HfCoAl2, (001) film, about 13 Å thick (on the ordered crystal's own axes), with Sn for the outermost Al | HISS | work function: 4.81 eV